Simulation summary

At the r²SCAN+rVV10 level, the band of the O-H stretch of weakly hydrogen-bonded OH bonded to Hf and Si (mixed with the O-H stretch of weakly hydrogen-bonded OH bonded to Si; one mode per cell) at the reacting site after the step O-HfBr3* + H → O-HfBr2* + HBr (earlier: HfBr4 binds at O-H and loses Br as HBr) on alpha-cristobalite SiO₂ (101) surface carrying 4.9 × 10¹⁴ single silanols/cm² (computational cell 1.6 nm² in area) (remark: the product may have lower forms) shows an avg. bond length (stretching bonds) of 0.976 Å, a Cartesian force constant of the bonded pair projected onto the bond axis of 43.9 eV/Å², a relative contribution of the named vibration to the band of 54 % and a H···O hydrogen bond distance of 2.20 Å.